Q: What does DFT-r2SCAN give for tetragonal CaScPt2 (space group P4/mmm, no. 123)?
A: The electron phonon coupling lambda is 0.23, the three lowest branches share of lambda is 45 %, the superconducting temperature is 0.00 K, the superconducting temperature anisotropic is 0.00 K, the Sommerfeld coefficient with phonon enhancement is 5.1 mJ/(K² mol of formula units) and the states of both spins at Fermi level is 0.44 per eV per atom.